formula, functional, remark, log10 of the desorption rate constant in s⁻¹ (200 °C), log10 of the desorption rate constant in s⁻¹ (300 °C), log10 of the desorption rate constant in s⁻¹ (400 °C)
TiCpCl3 adsorbed on Si-terminated C49-TiSi2(021) (axes a < c < b), detailed balance with unit sticking on optB88-vdW//rev-vdW-DF2, the same calculation in rev-vdW-DF2 missed its lab check on binding energies, 12.1, 12.9, 13.5
SiH2(CH3)2 adsorbed on Mo(110), detailed balance with unit sticking on r2SCAN+rVV10//rev-vdW-DF2, "the same calculation in rev-vdW-DF2 missed its lab check on binding energies; some starts fell apart, so it may be short-lived", -8.9, -4.4, -1.3
AlH(CH3)2 adsorbed on Al/Ni-terminated NiAl(110), detailed balance with unit sticking on r2SCAN+rVV10//rev-vdW-DF2, the same calculation in rev-vdW-DF2 missed its lab check on binding energies, -4.5, -0.8, 1.7
HF adsorbed on Ni/Si-terminated NiSi(111), detailed balance with unit sticking on rev-vdW-DF2, this method missed its lab check on binding energies, 11.7, 12.0, 12.2
Ru(10-15) with adsorbed CH3CH2NHCH3, detailed balance with unit sticking on rev-vdW-DF2, this method missed its lab check on binding energies, -0.9, 2.3, 4.4
adsorbed cyclo[CH2CH2CH2CH2CHCH] on the Al-terminated Al3Ti(110) surface, detailed balance with unit sticking on r2SCAN+rVV10//rev-vdW-DF2, the same calculation in rev-vdW-DF2 missed its lab check on binding energies, 10.3, 11.3, 11.9
SiClI3 adsorbed on Si-terminated ZrSi2(021) (axes c < a < b), detailed balance with unit sticking on r2SCAN+rVV10//rev-vdW-DF2, "the same calculation in rev-vdW-DF2 missed its lab check on binding energies; some starts fell apart, so it may be short-lived", 10.0, 11.0, 11.7
Al(CH3)2Cl adsorbed on the Al/Co-terminated CoAl(110) surface, detailed balance with unit sticking on optB88-vdW//rev-vdW-DF2, "the same calculation in rev-vdW-DF2 missed its lab check on binding energies; some starts fell apart, so it may be short-lived", 1.6, 4.3, 6.1
CH2CCO adsorbed on Rh(111), detailed balance with unit sticking on rev-vdW-DF2, this method missed its lab check on binding energies, -14.7, -9.0, -5.0
SiCl2F2 adsorbed on the Si-terminated NiSi2(111) surface, detailed balance with unit sticking on r2SCAN+rVV10//rev-vdW-DF2, the same calculation in rev-vdW-DF2 missed its lab check on binding energies, 13.0, 13.4, 13.7
SiCl4 on Si-terminated tetragonal MoSi2(112), detailed balance with unit sticking on r2SCAN+rVV10//rev-vdW-DF2, the same calculation in rev-vdW-DF2 missed its lab check on binding energies, 11.8, 12.4, 12.8
CpH/W(110), detailed balance with unit sticking on optB88-vdW//rev-vdW-DF2, the same calculation in rev-vdW-DF2 missed its lab check on binding energies, -7.5, -3.1, 0.0
Al(CH3)2Cl on the Al-terminated (001) surface of θ-phase CuAl2, detailed balance with unit sticking on r2SCAN+rVV10//rev-vdW-DF2, the same calculation in rev-vdW-DF2 missed its lab check on binding energies, 2.5, 5.0, 6.7
NbF3 adsorbed on the Si-terminated NbSi2(10-12) surface, detailed balance with unit sticking on r2SCAN+rVV10//rev-vdW-DF2, "the same calculation in rev-vdW-DF2 missed its lab check on binding energies; the surface itself rearranges; some starts fell apart, so it may be short-lived", -19.4, -12.7, -8.1
CpH adsorbed on Ru/Si-terminated CsCl-type RuSi(110), detailed balance with unit sticking on optB88-vdW//rev-vdW-DF2, the same calculation in rev-vdW-DF2 missed its lab check on binding energies, 5.3, 7.5, 9.0
Ir(111) with adsorbed AlH2Cl, detailed balance with unit sticking on rev-vdW-DF2, this method missed its lab check on binding energies; a bond is so stretched that an adsorbate may be little more than its pieces, -26.1, -18.7, -13.5
Co(0001) with adsorbed CH3NH2, detailed balance with unit sticking on optB88-vdW//rev-vdW-DF2, the same calculation in rev-vdW-DF2 missed its lab check on binding energies, 5.9, 7.7, 8.9
AlCpCl2 adsorbed on Al-terminated γ-TiAl(110), detailed balance with unit sticking on rev-vdW-DF2, this method missed its lab check on binding energies, -3.4, 0.2, 2.7
Al(N(CH3)2)2Cl on Al/Sc-terminated Al3Sc(111), detailed balance with unit sticking on optB88-vdW//rev-vdW-DF2, the same calculation in rev-vdW-DF2 missed its lab check on binding energies, -3.5, 0.5, 3.2
CH3CHCH2 adsorbed on Si-terminated tetragonal WSi2(112), detailed balance with unit sticking on rev-vdW-DF2, this method missed its lab check on binding energies, 4.4, 6.7, 8.3
adsorbed cyclo[C(CH2CH3)CH2CH2CH2CH] on the Si-terminated CoSi2(111) surface, detailed balance with unit sticking on optB88-vdW//rev-vdW-DF2, the same calculation in rev-vdW-DF2 missed its lab check on binding energies, 8.6, 10.0, 10.9
CH2NH adsorbed on the Si/Ti-terminated Ti5Si3(0001) surface, detailed balance with unit sticking on RPBE//rev-vdW-DF2, the same calculation in rev-vdW-DF2 missed its lab check on binding energies; its magnetic state may differ from rev-vdW-DF2's; the program warned about an electronic state, -1.1, 2.2, 4.5
HCHO adsorbed on Al/Ir-terminated IrAl(110), detailed balance with unit sticking on RPBE//rev-vdW-DF2, the same calculation in rev-vdW-DF2 missed its lab check on binding energies, 12.3, 13.2, 13.8
TiCl4 adsorbed on the N/Ti-terminated TiN(100) surface, detailed balance with unit sticking on rev-vdW-DF2, this method missed its lab check on binding energies, -21.9, -15.0, -10.1
HCl adsorbed on Mo/N-terminated β-Mo2N(001), detailed balance with unit sticking on rev-vdW-DF2, "this method missed its lab check on binding energies; some starts fell apart, so it may be short-lived", 9.8, 10.5, 10.9
PF3 adsorbed on Al-terminated RuAl(100), detailed balance with unit sticking on r2SCAN+rVV10//rev-vdW-DF2, "the same calculation in rev-vdW-DF2 missed its lab check on binding energies; an adsorbate has partly split; some starts fell apart, so it may be short-lived", -1.1, 1.8, 3.8